Computed values

At the r2SCAN meta-GGA level, Hg₃Zn₃SeTe₅ (P3m1) shows a V/N of 31 A^3/atom.
Experimentally, unstrained NaNbO3 (Pbcm) has a band gap of 3.4 eV (photoconductivity). At the HSE06@PBE level, sodium niobium oxide (Amm2) (-3% strain along [010], no Poisson relaxation) shows a calculated bandgap of 3.9 eV.
At the GGA-PBEsol level, ZrHfSiO₆ (P2) shows an electron band mass of 0.61 mₑ.
According to GGA-PBEsol, Sr2FeO3Cl (P4/nmm) (+1.5% uniaxial strain along [110]) has a calculated bandgap of 0.0 eV.